## La on Mo's site in a stack of amorphous Al2O3 between Mo(110) electrodes, mixed Al/Mo site (3 Al, 10 Mo), 0.8 Å from the electrode's outermost plane at interface 1, 8.9×10¹³ cm⁻²
DFT-r2SCAN results
remark: one site in one model
La–Mo bond length, the shortest bond of the La atom: 2.77 angstrom
Bader charge on La: 0.90 e